First-principles data

According to LAK on r²SCAN geometries, Ia-3 In₂O₃ with 4.8×10²⁰ Pb atoms/cm³ occupying 1.56% of the In positions (r2SCAN cell dimensions of the dopant-free crystal, periodic neutral dopants on 6-coordinate sites with O ligands, local point group 2, spin-orbit effects excluded) (remark: not checked against measurements; another form is close in energy, and other methods may prefer it; one dopant per cell can't show mixed charge states) has a no. of mobile electrons per dopant atom of 1.

According to LAK on r²SCAN+rVV10 geometries, HfS₂ (P-3m1) with Ta replacing 11.1% of the Hf atoms, i.e. 1.7×10²¹ Ta atoms per cm³ (layered bulk, periodic dopants (q = 0), undoped r2SCAN+rVV10 cell, w/o SOC) (remark: not checked against measurements; one dopant per cell can't show mixed charge states) has a no. of mobile electrons per dopant atom of 1.